Calculations on cadmium(II) hydroxide (space group Pna2_1) with r2SCAN+D4 yield a net magnetic moment of 0.00 μB/atom.

With DFT-r2SCAN, we obtain for Mo1 O6 W1 (space group P3) a net magnetic moment of 0.00 μB/atom.

With DFT-r2SCAN, we obtain for Co1 H5 Rb2 (space group P4/mmm) a net magnetic moment of 0.00 μB/atom.

Calculations on K4 Mn5 Ni3 O18 (space group P1) with r2SCAN+U (remark: the magnetic order is undecided) yield a net magnetic moment of 0.10 μB/atom.

Calculations on N2 Pu1 Zr1 (space group I4_1/amd) with DFT-r2SCAN yield a net magnetic moment of 0.00 μB/atom.

With DFT-r2SCAN, we obtain for Sr2CrRuO6 (space group Cmc21) a net magnetic moment of 0.00 μB/atom.

With DFT-PBE, we obtain for Gd3 Zn11 (space group Immm) a net magnetic moment of 1.56 μB/atom.

With r2SCAN+U, we obtain for Bi2 Co1 Fe1 O6 (space group Pmc2_1) a net magnetic moment of 0.10 μB/atom.

With r2SCAN+rVV10, we obtain for Ba2MnBi2 (space group Ibam) a net magnetic moment of 0.00 μB/atom.

With DFT-r2SCAN, we obtain for Ga1 Mn3 (space group Pm-3m) (remark: the magnetic order is undecided) a net magnetic moment of 0.00 μB/atom. Experiment gives Ga1 Mn3 (tetragonal D0_22, I4/mmm) a saturation moment per atom of 0.25 μB (approximate value).

With DFT-r2SCAN, we obtain for Rh4Pt4Sb (space group I4/mmm) a net magnetic moment of 0.00 μB/atom.

Calculations on Ir1 Na1 O6 Sr3 (space group R-3c) with DFT-r2SCAN (remark: the magnetic order is undecided) yield a net magnetic moment of 0.18 μB/atom.

Calculations on V2MoO6 (space group C2/m) with DFT-r2SCAN yield a net magnetic moment of 0.44 μB/atom.

Calculations on Ca1 Nb2 O6 Sr1 (space group Pmn2_1) with DFT-r2SCAN yield a net magnetic moment of 0.00 μB/atom.

Calculations on TaReSb (space group F-43m) with DFT-PBE yield a net magnetic moment of 0.00 μB/atom.

With DFT-PBE, we obtain for RbPr2CuSe4 (space group Cmcm) (remark: 4f moments left out) a net magnetic moment of 0.00 μB/atom.

With DFT-r2SCAN, we obtain for TiNbAl2 (space group P4/mmm) a net magnetic moment of 0.00 μB/atom.

With DFT-PBE, we obtain for L21 LaCu2In a net magnetic moment of 0.00 μB/atom.

Calculations on CsTaCl6 (space group R-3) with r2SCAN+rVV10 yield a net magnetic moment of 0.00 μB/atom.

With DFT-r2SCAN, we obtain for Mn2 S1 Se2 (space group P-1) a net magnetic moment of 1.60 μB/atom.

Calculations on Hf2 In1 Pd2 (space group P4_2/mnm) with DFT-PBE yield a net magnetic moment of 0.00 μB/atom.

With DFT-r2SCAN, we obtain for Ga2 Sm1 (space group P6/mmm) (remark: 4f moments left out) a net magnetic moment of 0.00 μB/atom.

Calculations on LiHo(CN2)2 (space group C2/c) with r2SCAN+rVV10 (remark: 4f moments left out) yield a net magnetic moment of 0.00 μB/atom.

With DFT-PBE, we obtain for Ga6 Ir7 Y4 (space group Im-3m) a net magnetic moment of 0.00 μB/atom.

With DFT-r2SCAN, we obtain for zircon-type lutetium orthophosphate (space group I4_1/amd) a net magnetic moment of 0.00 μB/atom.

With r2SCAN+rVV10, we obtain for F6 Gd1 K3 (space group P2_1/c) (remark: the magnetic order is undecided) a net magnetic moment of 0.70 μB/atom.

Calculations on CsFe(SeO4)2 (space group P-3m1) with r2SCAN+U yield a net magnetic moment of 0.00 μB/atom.

With r2SCAN+U, we obtain for Br6 Re1 V1 (space group R3) a net magnetic moment of 0.00 μB/atom.

Calculations on In1 O4 Os1 (space group P2_12_12) with DFT-r2SCAN yield a net magnetic moment of 0.00 μB/atom.

With DFT-r2SCAN, we obtain for Co1 Fe1 Ge1 Li1 (space group F-43m) a net magnetic moment of 1.00 μB/atom.

With DFT-r2SCAN, we obtain for Be1 Li1 N1 (space group I4/mcm) a net magnetic moment of 0.00 μB/atom.

With r2SCAN+rVV10, we obtain for Cs1 N2 Ta1 (space group I-42d) a net magnetic moment of 0.00 μB/atom.